Calculated properties

According to ωB97M-V//ωB97X-D3(BJ), gaseous MgCp(OtBu) (name: (tert-butoxo)(cyclopentadienyl)magnesium) (remark: not checked against measurements; the ion is at best metastable) has an adiabatic electron affinity EA_ad of -0.04 eV and an anion vertical electron detachment energy (VEDE) of 0.68 eV.